Within PBEsol, Ru₃Pd₃Al₂Ga₄ (#12) is found to have an enthalpy of formation of -0.64 eV atom⁻¹.
Au₄Ag₃Sn₂ (#12) was studied in LDA (remark: doubtful: it includes the strain energy of another functional's geometry), where its enthalpy of formation equals -0.06 eV atom⁻¹.
Within PBEsol, Ti2Ir5Rh (I4/mmm) is found to have an enthalpy of formation of -0.71 eV atom⁻¹.
YPtP (#187) was studied in PBEsol, where its enthalpy of formation equals -1.42 eV atom⁻¹.
Within LDA, Y6C3BrCl5 (Cm) (remark: doubtful: it includes the strain energy of another functional's geometry) is found to have an enthalpy of formation of -1.79 eV atom⁻¹.
Within PET-OMat-S (machine-learned potential), Ta₄Pt₅ (#139) is found to have an enthalpy of formation of -0.54 eV atom⁻¹.
Within SOGGA, Rh₃Pt₇ (#12) (remark: doubtful: it includes the strain energy of another functional's geometry) is found to have an enthalpy of formation of 0.00 eV atom⁻¹.
Cu₂ZnSiSe₂Te₂ (#42) was studied in PBEsol, where its enthalpy of formation equals -0.24 eV atom⁻¹.
Within PBEsol, WMoIrAg (Pmm2) is found to have an enthalpy of formation of 0.15 eV atom⁻¹.
Within PET-OMat-S (machine-learned potential), CoCuInSb (Pmn21) is found to have an enthalpy of formation of 0.06 eV atom⁻¹.
Within r2SCAN, Mg₂Pd₂Pt₄B (#139) is found to have an enthalpy of formation of -0.69 eV atom⁻¹.
RuCo₂NiRh₂Al₆ (#25) was studied in TM (remark: doubtful: it includes the strain energy of another functional's geometry), where its enthalpy of formation equals -0.78 eV atom⁻¹.
Within mBEEF, Cr₅Mn (#65) (remark: doubtful: it includes the strain energy of another functional's geometry) is found to have an enthalpy of formation of 0.32 eV atom⁻¹.
TbTiSi (#129) was studied in r2SCAN (remark: doubtful: it includes the strain energy of another functional's geometry), where its enthalpy of formation equals -0.75 eV atom⁻¹.
Within HSE06, Fe₃CoRh₄As₈ (#8) (remark: doubtful: it includes the strain energy of another functional's geometry) is found to have an enthalpy of formation of -0.23 eV atom⁻¹.
Cs₃Au₂I (#123) was studied in PET-OMat-S (machine-learned potential), where its enthalpy of formation equals -0.77 eV atom⁻¹.